Calculated properties

[PBEsol] InBaH3 (space group Pm-3m), on the lattice of LiBaH3: lowest optical-branch frequency at the BZ center (negative for an imaginary mode) = 91.38 1/cm
[PET-MAD-S 1.6 (machine-learned potential)] Ga3NPAs (space group P3m1): lowest optical-branch frequency at the BZ center (negative for an imaginary mode) = 67.55 1/cm
[PET-OMAD-S+D3(BJ) (machine-learned potential)] InGaSeTe (space group R3m), biaxially strained by +1.5% in the (0001) plane: lowest optical-branch frequency at the BZ center (negative for an imaginary mode) = 38.09 1/cm
[PBEsol] PtIn2 (space group Fm-3m): lowest optical-branch frequency at the BZ center (negative for an imaginary mode) = 139.1 1/cm
[PET-MAD-S 1.6 (machine-learned potential)] CdAg4Sb2 (space group R-3m): lowest optical-branch frequency at the BZ center (negative for an imaginary mode) = 33.50 1/cm
[SevenNet-l3i5 (machine-learned potential)] NaYZr2O6 (space group Pmm2): lowest optical-branch frequency at the BZ center (negative for an imaginary mode) = 29.63 1/cm
[PET-MAD-S 1.6+D3(BJ) (machine-learned potential)] Hf3S4Se2 (space group P3m1): lowest optical-branch frequency at the BZ center (negative for an imaginary mode) = 11.76 1/cm
[CHGNet 0.3.0 (machine-learned potential)] IrCu2 (space group P-3m1), biaxially strained by -1.5% in the (0001) plane: lowest optical-branch frequency at the BZ center (negative for an imaginary mode) = 71.44 1/cm
[PET-OMAD-S (machine-learned potential)] silicon carbide (space group Amm2), biaxially strained by +3% in the (001) plane: lowest optical-branch frequency at the BZ center (negative for an imaginary mode) = 182.5 1/cm
[PBEsol] CV2 (space group P-3m1): lowest optical-branch frequency at the BZ center (negative for an imaginary mode) = 224.5 1/cm
[Stillinger-Weber (force field)] Zn3S2Se (space group P3m1), under 3 GPa pressure: lowest optical-branch frequency at the BZ center (negative for an imaginary mode) = 81.54 1/cm
[PBE] GeSiO4 (space group Cmmm), biaxially strained by -0.75% in the (001) plane: lowest optical-branch frequency at the BZ center (negative for an imaginary mode) = 177.9 1/cm
[GFN1-xTB (tight binding)] In2PAs (space group P3m1), ε_biax = +3% in the (0001) plane, all other strains zero: lowest optical-branch frequency at the BZ center (negative for an imaginary mode) = 23.71 1/cm
[PET-OMat-S (machine-learned potential)] In2BSb3 (space group I-4m2): lowest optical-branch frequency at the BZ center (negative for an imaginary mode) = 37.45 1/cm
[rigid-ion Morse (force field)] tetragonal zirconia, biaxially strained by +2.4% in the (001) plane (remark: doubtful): lowest optical-branch frequency at the BZ center (negative for an imaginary mode) = 378.6 1/cm
[LDA] cristobalite-type germanium dioxide (space group P41212), biaxially strained by +1.2% in the (001) plane: lowest optical-branch frequency at the BZ center (negative for an imaginary mode) = 75.90 1/cm